Simulation summary

At the PBE level, TaW(010) (space group Cmmm, #65) (18.5 Å slab) shows a density of states within about 0.2 eV of the Fermi energy of 0.838 states/eV per atom.